Computed values

Formula  Case  Method  Remark  Result
low-cristobalite SiO2(101) (single-silanol coverage: 4.9 nm⁻²)  band of the Si-O stretch of O bonded to Ga and Si (one mode per cell) at the reacting site after the step O-SiMe3* + GaMe3 → O-GaMe2* + SiMe4 (earlier: SiMe3(NMe2) binds at O-H and loses NMe2 as HNMe2), computational cell 1.6 nm² in area  rev-vdW-DF2  the product may have lower forms  mean length of the bonds involved in the stretch 1.612 Å
clean Al(111)  band of the C-C stretch of CH bonded to two C (mixed with the bend of CH bonded to two C; the 3rd highest in wavenumber of 4 such; one mode per cell) at the reacting site after the step RuCp2 → Ru(C5H5)* + C5H5*, computational cell 1.1 nm² in area  r2SCAN+rVV10  the product may have lower forms  mean length of the bonds involved in the stretch 1.417 Å; bond-parallel Cartesian force constant k∥ between the two bonded atoms 28.1 eV/Å²; relative weight of the specified vibration in the band 77 %